Formula & Symmetry & Theory & Remark & Heat of formation [eV/atom] & observed \\
\hline
tetragonal PtSr2SeO6 & I4/m & PBE & - & -1.50 & - \\
rhombohedral InGaPBi & R3m & PET-OMat-S (machine-learned potential) & - & -0.09 & - \\
ZrTi2SnTe8 & C2/m & LDA & doubtful: it includes the strain energy of another functional's geometry & -0.58 & - \\
tetragonal bismuth lead niobium oxide (BiPb2NbO6) & P4/mmm & PBE & - & -1.43 & - \\
cubic Cu-Fe compound Cu3Fe & Fm-3m & AM05 & - & 0.18 & - \\
HfSi3CGe3 & Pmm2 & PW91 & doubtful: it includes the strain energy of another functional's geometry & 0.10 & - \\
HfTiTaN3 & P3m1 & SevenNet-l3i5 (machine-learned potential) & - & -1.48 & - \\
orthorhombic calcium lead ruthenium oxide (CaPbRu2O6) & Imm2 & MACE-MPA-0 (machine-learned potential) & - & -1.50 & - \\
orthorhombic YRbOSe & Pmm2 & PBEsol & - & -1.99 & - \\
ScBa2TaO6 & Amm2 & r²SCAN & - & -3.48 & - \\
cubic mercury oxide & F-43m & LDA & - & -0.41 & HgO (yellow, Pnma): formation enthalpy = -90.21 kJ/mol, or -0.4675 eV/atom (298 K) \\
trigonal In4TeSe2S & P3m1 & PET-MAD-S 1.6+D3(BJ) (machine-learned potential) & - & -0.62 & - \\
orthorhombic SnSi3O8 & Pmmm & PBEsol & - & -2.39 & - \\
trigonal HfSiC2 & P3m1 & r²SCAN & doubtful: it includes the strain energy of another functional's geometry & -0.22 & - \\
RuNi3Si8 & Cmmm & r²SCAN & doubtful: it includes the strain energy of another functional's geometry & -0.36 & - \\
γ-FeTiH2 & Cmmm & PBE & - & -0.28 & - \\
monoclinic platinum nickel silicide (PtNi3Si4) & Pm & LDA & doubtful: it includes the strain energy of another functional's geometry & -0.60 & - \\
BaSrTi2O6 & Pm & PBE & - & -3.09 & - \\
MgNi2O4 & Fd-3m & PBEsol & - & -1.48 & - \\
Sr3ZrSn2O9 & P-3m1 & PBE & - & -2.53 & - \\
VS & Cmcm & PBEsol & - & -1.04 & VS (phase not stated): formation enthalpy = -188 kJ/mol (298 K) \\
PtCoB2 & Pmn21 & PBE & - & -0.17 & - \\
tetragonal RbCsGe2Cl6 & P4/mmm & PBE & doubtful: it includes the strain energy of another functional's geometry & -1.35 & - \\
trigonal barium zirconium hafnium oxide (Ba3ZrHf2O9) & P-3m1 & PBE & - & -3.31 & - \\